{"formula": "N,N'-dimethylacetamidinate detachment from adsorbed Rh(Me-amd)(CO)2 on rhodium (111), leaving Rh(CO)2* and Me-amd*", "case": "Me-amd: N,N'-dimethylacetamidinate", "xc": "harmonic transition-state theory on RPBE//rev-vdW-DF2", "remark": "a ligand is bound by another atom than usual", "log10 of the rate constant of the forward reaction in s⁻¹ at 200 °C": 8.5, "log10 of the rate constant of the forward reaction in s⁻¹ at 300 °C": 9.2, "log10 of the rate constant of the forward reaction in s⁻¹ at 400 °C": 9.6, "log10 of the reverse rate constant in s⁻¹ at 300 °C, per site at unit coverages": 6.2}